Calculated properties

formula	symmetry	case	functional	result
L12 PtNi$_3$	-	(311) slab, 4.3 Å film	hybrid DFT (HSE06)	N(E) within ~0.2 eV of E$_F$ 0.207 states/eV per atom; spin polarization near the Fermi level 0.24 %; largest on-site spin moment 1.276 μ_B
HfZr$_2$C$_3$	I4/mmm, no. 139	phosphorus-for-carbon substitution (next to 4 Hf and 2 Zr), 1 in 15	SevenNet-0 (machine-learned potential)	substitutional energy -0.1 eV